Simulation summary

When a single W atom adsorbed at the B step edge (triangular microfacet) of Os(0001) is calculated with r2SCAN+rVV10 (remark: this method missed its lab check on metal adatoms), the E_ads at the step foot (vs. free atom, negative = bound) is -7.550 eV.
We ran rev-vdW-DF2 on the band of the Hf-O stretch of OH bonded to Hf (mixed with the torsion of OH bonded to Hf; 3 modes per cell) at the reacting site before the step O-H* + HfI4 → O-HfI3* + HI on hydroxylated m-HfO2(-111) with 2.3 terminal and 2.3 bridging OH groups per nm² (1.3 nm² cell) and found that its ⟨d⟩ of the stretching bonds is 2.050 Å.
When an O atom (bonded to 1 In and 2 Ga; to 2 In and 2 Ga without the defect; 2.57 Å from the defect) at an O vacancy with one H 2.5 Å away (charge +1; as H on metal; the missing O was bonded to 3 Ga; the metals nearest to the vacant site are Ga at 1.8 Å, Ga at 2.2 Å, Ga at 2.3 Å, Zn at 2.8 Å and Ga at 3.1 Å) in amorphous oxide with a metal composition of In:Ga:Zn = 1:4:1 is calculated with DFT-r2SCAN (remark: such values missed their lab check; a learned potential made the glass), the ¹⁷O NMR quadrupolar coupling parameter C_Q is 3.98 MHz and the asymmetry parameter η of the electric field gradient tensor is 0.28.
When Sc on Zr's site in monoclinic ZrO2 (P21/c) (charge 0, spin 1/2, about C1 symmetry, nucleus: O with 3 Zr at 2.04 to 2.18 Å, 2.82 Å from the atom with the most spin) is calculated with PBEsol on HSE06 geometries (remark: a lower, rearranged state exists), the a_iso(¹⁷O) is -4.10 MHz, the ¹⁷O anisotropic hfi parameter (A∥ − a)/2 is -10.4 MHz, the ¹⁷O NQCC is -1.23 MHz and the N↑ − N↓ in the atom's Voronoi cell is 0.067 electrons.
When an O atom (bonded to 3 In; 2.97 Å from the defect) at interstitial H (charge -1; as H on metal; nearest metals In at 1.9 Å, In at 1.9 Å, In at 2.4 Å, In at 3.1 Å and In at 3.2 Å) in amorphous In-Ga oxide (In:Ga = 3:1) is calculated with LAK on r2SCAN geometries (remark: such values missed their lab check; a learned potential made the glass; usually not the lowest form at this charge), the ¹⁷O NMR quadrupolar coupling parameter C_Q is 4.42 MHz.
When a Zn atom (bonded to 4 O and 1 H; to 4 O without the defect; 1.96 Å from the defect) at an O vacancy holding one H (charge -1; as H on metal; the missing O was bonded to 2 In, 1 Ga and 1 Zn; nearest metals In at 1.8 Å, In at 2.2 Å, Ga at 2.4 Å, Zn at 2.8 Å and Zn at 3.4 Å) in amorphous In-Ga-Zn oxide (In:Ga:Zn = 2:1:3) is calculated with HSE06 on r2SCAN geometries (remark: such values missed their lab check; a learned potential made the glass; it may ionize in a larger cell; metals trap two of the electrons, and in HSE06 such forms are almost never as stable as charge +1; includes a lasting rearrangement of the glass), the nuclear quadrupole coupling constant C_Q of ⁶⁷Zn is -30.8 MHz.
When a freestanding (100) thin film (t = 0.45 nm) of HfN (#225) (2 atomic layers) is calculated with DFT-r2SCAN, the density of states at the Fermi level is 0.483 states/(eV atom).
We ran DFT-PBEsol on an isolated Ag adatom on the bare InAs(110) surface (remark: the same calculation in r2SCAN+rVV10 missed its lab check on metal adatoms) and found that its adatom binding energy relative to the free atom (negative = bound) is -1.914 eV.
When the band of the Si-O stretch of O bonded to Hf and Si (mixed with the bend of OH bonded to Si; motion of the slab's own bonds; the lower in wavenumber of 2 such; 2 modes per cell) at the reacting site after the step O-H* + O-Hf(NEtMe)3* → (O)2Hf(NEtMe)2* + HNEtMe (earlier: Hf(NEtMe)4 binds at O-H and loses NEtMe as HNEtMe) on amorphous SiO2 surface model (OH coverage = 4.1 nm⁻²) (1.5 nm² cell) is calculated with DFT-PBEsol (remark: not checked against measurements; one small patch, and a learned potential made the glass; the product may have lower forms), the per-cell infrared absorption intensity for light polarized normal to the surface is 6.3 km/mol.
We ran B2GP-PLYP-D3(BJ)//ωB97X-D3(BJ) on the gas-phase dissociation Nb(O)HEt2 → Nb(O)Et2 + H (remark: not checked against measurements) and found that its dissociation energy at 0 K is 3.02 eV.
When the reaction Ir(EtCp)(cod)* → Ir(cod)* + (EtCp)* on Ir(211) precovered with 5.5 H per nm² (1.82 nm² cell, cod: 1,5-cyclooctadiene) is calculated with RPBE//rev-vdW-DF2 (remark: the barrier may be far too high, as the path may not begin at the reactant's lowest pose; any barrier to entering the layer is left out; DFT didn't follow the whole path), the TS energy vs. gas-phase reactant is 1.45 eV.
When SiH3N(CH3)2 adsorbed on Si-terminated tetragonal MoSi2(112) precovered with 8.1 CO per nm² (1.24 nm² cell) is calculated with RPBE//rev-vdW-DF2 (remark: the same calculation in rev-vdW-DF2 missed its lab check on clean surfaces; the surface itself rearranges; the layer rearranges into a lower form than its reference; the layer has a lower arrangement that the search missed; may include a further rebuilding of the surface), the adsorption energy E_ads (negative = bound) is 0.24 eV.
When the removal of one surface atom as GeI2(g) on initially clean Ge(100)-p(2×2) with buckled dimers after adsorption of 6.3 I atoms per nm² (1.28 nm² cell) is calculated with rev-vdW-DF2//r2SCAN+rVV10 (remark: not checked against measurements; an upper bound), the minimum removal energy over the sites sampled, any ligands coming from the surface is 2.46 eV.
When a complex of Y incorporated on the Al sublattice and C incorporated on the O sublattice in corundum (Al2O3) (in its lowest form at each charge) is calculated with DFT-r2SCAN (remark: not checked against measurements), the Ω_rel at q = 0 is 18.2 Å^3.
We ran LAK on r2SCAN geometries on an O atom (bonded to 2 Ga and 1 Zn at 1.82 to 1.92 Å) in Ga-Zn-O in the amorphous phase (Ga:Zn at. ratio 2:1) (defect-free, quenched sample 8) (remark: such values missed their lab check; a learned potential made the glass) and found that its ¹⁷O NMR quadrupolar coupling parameter C_Q is 4.85 MHz.
We ran DFT-r2SCAN on an O vacancy with added F near the interface of monoclinic HfO2(001) on amorphous SiO2 (6.2 Å into the amorphous SiO2 from interface 1) (remark: one site in one model; not checked against measurements) and found that its binding energy (positive if bound) relative to interstitial F 4.7 Å into the amorphous SiO2 (Fermi level at mid-gap of monoclinic HfO2) is 2.53 eV and its binding energy (positive if bound) relative to interstitial F 4.7 Å into the amorphous SiO2 (Fermi level at the CBM of monoclinic HfO2) is -0.32 eV.
We ran DFT-r2SCAN on an O dangling bond (backed by one Ge) near the interface of GeO2 on Ge(110) (1.6 Å into the amorphous GeO2 from interface 1, Fermi level at the VBM of Ge, against H2 molecules) (remark: one site in one model; the defect moves or rebonds away from this site; a nearby site is lower; a lower state of another sort isn't counted; not checked against measurements) and found that its formation energy relative to the H-passivated site (q = +1) is 2.31 eV.
We ran DFT-PBEsol on Sr-doped monoclinic Hf0.5Zr0.5O2 (P21/c) with Sr on 3.12% of cation sites and charge-compensating vacancies on 1.56% of O sites (clamped to the polar phase's (001) plane at -1% biaxial strain, in its own lowest orientation, one quasi-random Zr16Hf15SrO63 cell) (remark: not checked against measurements) and found that its total energy difference with respect to the Pca2_1 ferroelectric film is -32.3 meV per formula unit.
We ran RPBE//r2SCAN+rVV10 on the removal of one surface atom as MgCl2(g) on hydroxylated MgO (111) facet (initially 13.1 bridging OH/nm²) at a surface uptake of 2.2 HCl/nm² (0.92 nm² cell) (remark: not checked against measurements; an upper bound) and found that its minimum removal energy over the sites sampled, any ligands coming from the surface is 3.56 eV.
We ran DFT-HSE06 on F at an interstitial site in amorphous In-Ga-Zn oxide (In:Ga:Zn = 2:2:1 at. ratio) (at a site where it rests at charge -1 as a fluoride ion, with F bonded to Zn at 2.00 Å, In at 2.20 Å, In at 2.47 Å, Fermi level at the conduction band minimum, against ½F2) (remark: a learned potential made the glass; not checked against measurements; one site in one model; includes a lasting rearrangement of the glass) and found that its E_f (q = -1) is -3.12 eV.
We ran r2SCAN on PBEsol geometries on Pt-site Fe impurity at the 60° dislocation (b = 1/2⟨110⟩) in Pt (#225) (Burgers vector 1/2⟨110⟩, line along ⟨110⟩, glide plane (111), one defect per 8.3 Å of line) (remark: this method missed its lab check in other metals; relaxed with another moment than this method's) and found that its defect–dislocation interaction energy, with attraction counted as positive is 0.00 eV.
When an O atom (bonded to 1 Ga and 3 Zn; 3.34 Å from the defect) at an O vacancy (charge +2; the missing O was bonded to 1 In and 2 Ga; nearest metals Ga at 1.7 Å, In at 2.3 Å, Ga at 2.9 Å, Ga at 3.0 Å and In at 3.5 Å) in amorphous oxide with a metal composition of In:Ga:Zn = 3:2:1 is calculated with DFT-r2SCAN (remark: not checked against measurements; a learned potential made the glass; without the cell's charged background, about 0.2 eV higher per unit of positive charge; with the core hole its sign may differ), the initial-state O 1s binding energy relative to the average for oxygen in the defect-free film is 0.19 eV and the O 1s BE shift (initial state only, same atom, defective minus pristine) is -0.11 eV.
We ran DFT-r2SCAN on interstitial Pd diffusion in CuAu-type In0.5Ga0.5As (an ordered alloy, path: the lowest for long-range travel within one plane, charge 0) (remark: a rival form or path lies close; not checked against measurements) and found that its migration barrier at a hydrostatic volumetric strain of -1.5% is 0.225 eV, its migration barrier at a hydrostatic volumetric strain of +1.5% is 0.176 eV, its hopping barrier for (001) biaxial strain of -2% is 0.214 eV, its Em under uniaxial stress along [100] (tetragonal axes) at -1% strain, most favourable orientation is 0.217 eV and its Em under uniaxial stress along [100] (tetragonal axes) at +1% strain, most favourable orientation is 0.204 eV.
We ran HSE06-D3//r2SCAN+rVV10 on acetylacetone (enol) adsorbed on GaAs(110), with one OH on each top Ga and one H on each top As (coverage 0.74 per nm², intact) (remark: not checked against measurements; the surface is metastable, as it has a lower form) and found that its adsorption energy (negative if bound) is -0.84 eV.
We ran DFT-r2SCAN on a Ga atom (with a share of the trapped electrons; neighbours O at 1.87, 1.95 and 1.96 Å; nearest metal In at 3.06 Å; 1.57 Å from the defect) at an O vacancy (charge 0; the missing O was bonded to 3 In and 1 Ga; nearest metals Ga at 1.6 Å, In at 2.1 Å, In at 2.3 Å, In at 2.6 Å and In at 3.2 Å) in In-Ga-O in the amorphous phase (In:Ga at. ratio 1:1) (remark: not checked against measurements; a learned potential made the glass; with the core hole its sign may differ) and found that its initial-state Ga 1s binding energy relative to the average for gallium in the defect-free film is -0.02 eV and its Ga 1s BE shift (initial state only, same atom, defective minus pristine) is 0.11 eV.
We ran RPBE//rev-vdW-DF2 on HCOOH* → HCOO* + H* on Rh(211) at an hfac precoverage of 1.7 nm⁻² (1.78 nm² cell, hfac: hexafluoroacetylacetonate) (remark: the layer has a lower arrangement that the search missed; the search may have missed a lower arrangement of the layer; the clean surface's cell may differ in width) and found that its ΔETS relative to the clean surface (gas-phase reference for both) is 0.21 eV.
When hexagonal ZnO (P63mc) with Mo substituting for 6.25% of the Zn atoms (2.6×10²¹ cm⁻³) (periodic array of neutral dopants, at the undoped r2SCAN lattice, site symmetry m, no spin-orbit coupling) is calculated with TASK on r2SCAN geometries (remark: not checked against measurements; another form is close in energy, and other methods may prefer it; dopant states pin the Fermi level, so the carrier count is an estimate), the EV(doped) − EV(undoped) with the host cores aligned is -0.060 eV, the spectral weight retained by the valence band edge is 71 %, the Mo character at the top of the valence band is 0.4 %, the valence band edge spin splitting (minority minus majority) is 0.019 eV, the dopant-induced CB edge shift (host-core reference) is -0.131 eV and the Bloch character retained by the conduction band edge is 60 %.
When F-doped cubic SrTiO3 (Pm-3m) with 4.17% of the O sites substituted (2.1×10²¹ cm⁻³) (periodic array of neutral dopants, at the undoped r2SCAN lattice) is calculated with DFT-r2SCAN (remark: not checked against measurements; forms that distort the whole host were lower), the average linear lattice strain if the cell were allowed to relax is 0.190 %, the dopant lattice expansion coefficient β = (Δa/a)/N is 0.91 Å^3 and the calculated bandgap shift caused solely by the dopants' lattice strain is -0.013 eV.
We ran DFT-HSE06 on an interfacial N dangling bond backed by two Si and one Al, with F added, in Si3N4 on the polar faces of Al0.25Ga0.75N (1.1 Å into the amorphous Si3N4 from interface 1, the metal face, (0001), of Al0.25Ga0.75N against Si3N4) (remark: one site in one model; the carrier is trapped on other atoms nearby; the site was built around H, so may be tight; a lower structure may be missing; a nearby site is lower; a lower state of another sort isn't counted; not checked against measurements) and found that its energy gained by binding F, relative to interstitial F 4.7 Å into a-Si3N4, for EF at the Al0.25Ga0.75N valence-band edge is 0.72 eV.
We ran ωB97M-V//ωB97X-D3(BJ) on gaseous LaH(OEt) (name: ethoxohydridolanthanum) (remark: not checked against measurements) and found that its adiabatic EA is 0.68 eV.
When *HCHO → *HCO + *H on CH3*-precovered Ru(0001), 5.9 CH3* nm⁻² (1.02 nm² cell) is calculated with harmonic transition-state theory on RPBE//rev-vdW-DF2 (remark: any barrier to entering the layer is left out), the log10 of the reactive sticking coefficient at 300 °C, neglecting site blocking by the layer is -2.8.
When a surface Co atom (bonded to 9 Co, and to O of the adsorbate; 0.1 Å above the adsorbate-free surface's top heavy atom; one of 2 alike) beside the adsorbed product of the step OH* → O* + H* (earlier: OH is adsorbed alone) on adsorbate-free Co (0001) facet (coverage 1.19 per nm²) is calculated with RPBE ΔSCF on r2SCAN+rVV10 geometries (remark: the product may have lower forms; about the mean of a spin-split line), the Co 2p3/2 core-level shift with respect to the substrate line is 0.03 eV.